{"formula": "AuZr2C", "sg": "P63/mmc, hexagonal", "case": "Si incorporated on the C sublattice, 1 of 8 replaced", "xc": "DFT (r2SCAN)", "density of electronic states g(E) within roughly 0.4 eV on either side of the Fermi level [states/eV per atom]": 0.649}
{"formula": "half-Heusler NiMgSb", "sg": "F-43m, cubic", "xc": "DFT (r2SCAN)", "density of electronic states g(E) within roughly 0.4 eV on either side of the Fermi level [states/eV per atom]": 0.464}
{"formula": "MoReS3Se", "sg": "Cm", "xc": "optB88-vdW", "remark": "doubtful: the average over energy may be far from the value at the Fermi level itself, and can even change the other way", "density of electronic states g(E) within roughly 0.4 eV on either side of the Fermi level [states/eV per atom]": 0.441}
{"formula": "Fe4GaAl5", "sg": "P4/mmm", "case": "In substituting for Ga, 1 in 4", "xc": "DFT (r2SCAN)", "remark": "doubtful", "density of electronic states g(E) within roughly 0.4 eV on either side of the Fermi level [states/eV per atom]": 0.506, "spin polarization near E_F [%]": -30.77, "net magnetic moment of the simulation cell (spin only) [μB]": 15.56, "max. atomic spin moment m_s [μB]": 2.548}
{"formula": "Nb2Ti2C3", "sg": "P-1, triclinic", "case": "neutral Nb-on-Ti antisite, 28-atom supercell", "xc": "DFT-PBEsol", "density of electronic states g(E) within roughly 0.4 eV on either side of the Fermi level [states/eV per atom]": 0.384}
{"formula": "Al3Rh3IrCo2Ti3", "sg": "Imm2, orthorhombic", "xc": "DFT-PBEsol", "density of electronic states g(E) within roughly 0.4 eV on either side of the Fermi level [states/eV per atom]": 0.500, "Hill-averaged shear modulus G_H [GPa]": 93.24, "E_VRH [GPa]": 244.4, "frequency of the highest optical mode at Γ in the computed cell [cm^-1]": 354.5, "mixing energy relative to TiIrRhAl and TiCoRhAl in the I-4m2 structure [meV/atom]": 4.776, "ν_H": 0.311}
{"formula": "Ti3CS", "sg": "Cmcm, orthorhombic", "case": "neutral missing C atom, 30-atom supercell", "xc": "MGGAC", "density of electronic states g(E) within roughly 0.4 eV on either side of the Fermi level [states/eV per atom]": 0.474}
{"formula": "Sc2C", "sg": "P-3m1, trigonal", "xc": "DFT (r2SCAN)", "density of electronic states g(E) within roughly 0.4 eV on either side of the Fermi level [states/eV per atom]": 0.741}
{"formula": "PdYBC", "sg": "P4/nmm, tetragonal", "case": "neutral missing B atom, 32-atom supercell", "xc": "r2SCAN+rVV10", "density of electronic states g(E) within roughly 0.4 eV on either side of the Fermi level [states/eV per atom]": 0.186}
{"formula": "InAu4Ca5", "sg": "P4/mmm, tetragonal", "case": "Zn incorporated on the Au sublattice (site 2 of 2), 1 of 16 replaced", "xc": "DFT (r2SCAN)", "remark": "doubtful", "density of electronic states g(E) within roughly 0.4 eV on either side of the Fermi level [states/eV per atom]": 0.525}
{"formula": "HgMnSe2", "sg": "P63/mmc, hexagonal", "xc": "r2SCAN+rVV10", "density of electronic states g(E) within roughly 0.4 eV on either side of the Fermi level [states/eV per atom]": 0.239, "spin polarization near E_F [%]": 57.00, "max. atomic spin moment m_s [μB]": 3.366}
{"formula": "GaPdU", "sg": "P31m, trigonal", "xc": "DFT (LDA)", "density of electronic states g(E) within roughly 0.4 eV on either side of the Fermi level [states/eV per atom]": 1.990, "spin polarization near E_F [%]": 64.39, "max. atomic spin moment m_s [μB]": 1.762}
{"formula": "Pd6CrMg", "sg": "Pmmm, orthorhombic", "case": "Cu incorporated on the Cr sublattice, 1 of 4 replaced", "xc": "hybrid DFT (HSE06)", "density of electronic states g(E) within roughly 0.4 eV on either side of the Fermi level [states/eV per atom]": 0.532, "net magnetic moment of the simulation cell (spin only) [μB]": 0.075, "max. atomic spin moment m_s [μB]": 3.802}
{"formula": "Rh2LaSi2N", "sg": "I4/mmm, tetragonal", "xc": "N12", "density of electronic states g(E) within roughly 0.4 eV on either side of the Fermi level [states/eV per atom]": 0.447}
{"formula": "TaV2Si6", "sg": "C222", "case": "neutral Ta vacancy, 36-atom cell", "xc": "DFT (r2SCAN)", "density of electronic states g(E) within roughly 0.4 eV on either side of the Fermi level [states/eV per atom]": 0.365}
{"formula": "Mg4Au3Ga", "sg": "P4/mmm", "xc": "DFT (r2SCAN)", "density of electronic states g(E) within roughly 0.4 eV on either side of the Fermi level [states/eV per atom]": 0.260}
{"formula": "ZnRh2B", "sg": "P21/m, monoclinic", "xc": "SG4", "density of electronic states g(E) within roughly 0.4 eV on either side of the Fermi level [states/eV per atom]": 0.387}
{"formula": "Ti3SiN2", "sg": "P63/mmc", "xc": "DFT-PBEsol", "density of electronic states g(E) within roughly 0.4 eV on either side of the Fermi level [states/eV per atom]": 0.387}
{"formula": "AuTi4N3", "sg": "P63/mmc, hexagonal", "case": "B incorporated on the N sublattice (site 2 of 2), doped with 16.7% boron", "xc": "MS-PBEl", "density of electronic states g(E) within roughly 0.4 eV on either side of the Fermi level [states/eV per atom]": 0.485}
{"formula": "ZnAg4", "sg": "C2/m, monoclinic", "xc": "r2SCAN+SOC", "density of electronic states g(E) within roughly 0.4 eV on either side of the Fermi level [states/eV per atom]": 0.262}
{"formula": "Co4InSe8", "sg": "F-43m", "case": "Sn substituting for In, 1 in 4", "xc": "HISS", "density of electronic states g(E) within roughly 0.4 eV on either side of the Fermi level [states/eV per atom]": 0.256}
{"formula": "Al2TaZr3C2", "sg": "Cm, monoclinic", "xc": "DFT-PBEsol", "density of electronic states g(E) within roughly 0.4 eV on either side of the Fermi level [states/eV per atom]": 0.363, "mixing energy relative to Ta2AlC and Zr2AlC in the P63/mmc structure [meV/atom]": -15.69}
{"formula": "Co2LaSiP", "sg": "I4mm, tetragonal", "xc": "rMS-RPBEl", "density of electronic states g(E) within roughly 0.4 eV on either side of the Fermi level [states/eV per atom]": 0.590, "spin polarization near E_F [%]": 22.95, "max. atomic spin moment m_s [μB]": 0.672}
{"formula": "InAgYSr", "sg": "I-4m2, tetragonal", "xc": "hybrid DFT (HSE06)", "density of electronic states g(E) within roughly 0.4 eV on either side of the Fermi level [states/eV per atom]": 0.497}
{"formula": "Sc3Co2In4", "sg": "P-6", "case": "neutral Co vacancy (9-fold site), 27-atom cell", "xc": "DFT-PBEsol", "density of electronic states g(E) within roughly 0.4 eV on either side of the Fermi level [states/eV per atom]": 0.692, "spin polarization near E_F [%]": -11.55, "net magnetic moment of the simulation cell (spin only) [μB]": 1.452, "max. atomic spin moment m_s [μB]": 0.612}
{"formula": "ZrAuCu", "sg": "P-6m2", "case": "Pd substituting for Au, 11.1% Pd", "xc": "DFT (r2SCAN)", "density of electronic states g(E) within roughly 0.4 eV on either side of the Fermi level [states/eV per atom]": 0.626}
{"formula": "tI32-BaGe3", "case": "neutral N interstitial, 32-atom supercell", "xc": "DFT-PBEsol", "remark": "doubtful", "density of electronic states g(E) within roughly 0.4 eV on either side of the Fermi level [states/eV per atom]": 0.364}
{"formula": "ZnMg3Ba2", "sg": "R-3m, rhombohedral", "case": "Cu incorporated on the Mg sublattice, 1 of 12 replaced", "xc": "hybrid DFT (HSE06)", "density of electronic states g(E) within roughly 0.4 eV on either side of the Fermi level [states/eV per atom]": 0.765}
{"formula": "Ni5AuTe8", "sg": "I-4m2, tetragonal", "case": "neutral missing Te atom (next to 1 Au and 3 Ni), 28-atom supercell", "xc": "DFT-PBEsol", "density of electronic states g(E) within roughly 0.4 eV on either side of the Fermi level [states/eV per atom]": 0.594}
{"formula": "Pd7Ge", "sg": "Fm-3m, cubic", "case": "neutral missing Ge atom, 32-atom supercell", "xc": "DFT (r2SCAN)", "density of electronic states g(E) within roughly 0.4 eV on either side of the Fermi level [states/eV per atom]": 1.190}
{"formula": "Nb2PtSi2", "sg": "C2/m", "case": "Au substituting for Pt, 1 in 6", "xc": "GAM", "density of electronic states g(E) within roughly 0.4 eV on either side of the Fermi level [states/eV per atom]": 0.436}
{"formula": "Sn2AuNi5", "sg": "Ama2, orthorhombic", "case": "neutral Sn-on-Au antisite, 48-atom supercell", "xc": "DFT-PBEsol", "density of electronic states g(E) within roughly 0.4 eV on either side of the Fermi level [states/eV per atom]": 0.662}